the (110) Ti4AgAl5 surface [P4/mmm, no. 123] (6.0 Å thick film) was studied in PET-MAD-S 1.6 (machine-learned potential), where its surface formation energy equals 1.73 J/m^2. Within PET-OMAD-S (machine-learned potential), the (11-20) surface of CaHSBr [P63mc] (10.8 Å film) is found to have a surface formation energy of 0.33 J/m^2. Within PET-OMat-S (machine-learned potential), the (10-10) Y3PdZn3Si2 surface [P-62m, no. 189] (5.9 Å thick film) is found to have a surface formation energy of 1.30 J/m^2. the (10-10) Sr6RhGa2 surface [P-62m, no. 189] (7.6 Å thick film) was studied in DFT-PBEsol, where its surface formation energy equals 0.54 J/m^2. the (100) TiNbGe surface [I4/mmm, no. 139] (11.2 Å thick film) was studied in vdW-DF2 (remark: doubtful: it includes the strain energy of another functional's geometry), where its surface formation energy equals 1.65 J/m^2. Within DFT (LDA), the (100) BaZnO2 surface [Pna2_1, no. 33] (9.5 Å thick film) (remark: doubtful: it includes the strain energy of another functional's geometry) is found to have a surface formation energy of 0.57 J/m^2. Within PET-MAD-S 1.6 (machine-learned potential), the (100) Rb2CdF2Cl2 surface [I4/mmm, no. 139] (6.9 Å thick film) is found to have a surface formation energy of 0.36 J/m^2. the (110) cubic HgF2 surface (9.8 Å thick film) was studied in DFT-PBEsol, where its surface formation energy equals 0.43 J/m^2. The (110) surface of ZnGa4Al5 [P2/m] (8.1 Å film) was studied in DFT-r2SCAN, where its surface formation energy equals 0.74 J/m^2. Within vdW-DF-C09, the (311) Cu3Au-type TiIr3 surface (6.9 Å thick film) (remark: doubtful: it includes the strain energy of another functional's geometry) is found to have a surface formation energy of 3.84 J/m^2. Within PET-OMat-S (machine-learned potential), the (001) LaRh4Sn6 surface [I-42m, no. 121] (4.8 Å thick film) is found to have a surface formation energy of 0.95 J/m^2. the (010) ZrTiO4 surface [P2/c, no. 13] (15.4 Å thick film) was studied in SevenNet-0 (machine-learned potential), where its surface formation energy equals 0.54 J/m^2. The (010) surface of Ag2CuAl2 [Imm2] (5.6 Å film) was studied in SCAN+rVV10 (remark: doubtful: it includes the strain energy of another functional's geometry), where its surface formation energy equals 1.51 J/m^2. Within DFT-HSE06, the (10-10) CaZnSn surface [P6_3mc, no. 186] (8.0 Å thick film) (remark: doubtful: it includes the strain energy of another functional's geometry) is found to have a surface formation energy of 1.18 J/m^2. The (10-11) surface of Sr4HgPb2 [R-3m] (9.6 Å film) was studied in PET-MAD-S 1.6 (machine-learned potential), where its surface formation energy equals 0.75 J/m^2. The (100) surface of Tl2HgSnTe4 [I-42m] (16.8 Å film) was studied in optB88-vdW (remark: doubtful: it includes the strain energy of another functional's geometry), where its surface formation energy equals 0.30 J/m^2. Within SevenNet-0 (machine-learned potential), the (11-20) MgCdS2 surface [R3m, no. 160] (8.1 Å thick film) is found to have a surface formation energy of 0.48 J/m^2. the (010) Ga2SeTe2 surface [Cc, no. 9] (7.0 Å thick film) was studied in DFT (LDA) (remark: doubtful: it includes the strain energy of another functional's geometry), where its surface formation energy equals 0.54 J/m^2. the (0001) Mn surface [P6_3/mmc, no. 194] (5.9 Å thick film) was studied in vdW-DF3-opt1, where its surface formation energy equals 3.17 J/m^2. Within DFT-PBEsol, the (010) InAuZrTe3 surface [P2_1/m, no. 11] (4.1 Å thick film) is found to have a surface formation energy of 0.33 J/m^2. the (11-20) CdHg3Se2Te2 surface [R3m, no. 160] (11.2 Å thick film) was studied in DFT-HSE06 (remark: doubtful: it includes the strain energy of another functional's geometry), where its surface formation energy equals 0.15 J/m^2. the (001) BaCuAs surface [P2_13, no. 198] (6.6 Å thick film) was studied in DFT-HSE06, where its surface formation energy equals 0.58 J/m^2. Within DFT (LDA), the (100) surface of UIrSi3 [I4mm] (8.2 Å film) is found to have a surface formation energy of 1.71 J/m^2. Within HISS, the (001) ScTiNi surface [Pnma, no. 62] (11.0 Å thick film) (remark: doubtful: it includes the strain energy of another functional's geometry) is found to have a surface formation energy of 2.04 J/m^2. Within DFT-HSE06, the (010) surface of MnCoAlB2 [Amm2] (10.1 Å film) (remark: doubtful: it includes the strain energy of another functional's geometry) is found to have a surface formation energy of 3.17 J/m^2. the (110) AgTeSe4 surface [P2/c, no. 13] (7.9 Å thick film) was studied in DFT-r2SCAN (remark: doubtful: it includes the strain energy of another functional's geometry), where its surface formation energy equals 0.06 J/m^2. Within DFT-r2SCAN, the (100) β-RbCrCl3 surface (18.0 Å thick film) (remark: not the ground state) is found to have a surface formation energy of 0.14 J/m^2. Within vdW-DF3-opt1, the (100) CaPdGa2Ge surface [I4mm, no. 107] (4.1 Å thick film) is found to have a surface formation energy of 1.11 J/m^2. the (100) tetragonal Sr2CoOsO6 surface (11.0 Å thick film) was studied in SOGGA (remark: doubtful: it includes the strain energy of another functional's geometry), where its surface formation energy equals 1.37 J/m^2. Within EAM (force field), the (11-20) surface of Co4NiAl3 [R3m] (3.9 Å film) is found to have a surface formation energy of 2.88 J/m^2. Within SevenNet-0 (machine-learned potential), the (110) ZnO surface [I4/m, no. 87] (11.6 Å thick film) is found to have a surface formation energy of 0.42 J/m^2. the (10-10) Li2TeF6 surface [P-31m, no. 162] (13.1 Å thick film) was studied in PET-MAD-S 1.6 (machine-learned potential), where its surface formation energy equals 0.35 J/m^2.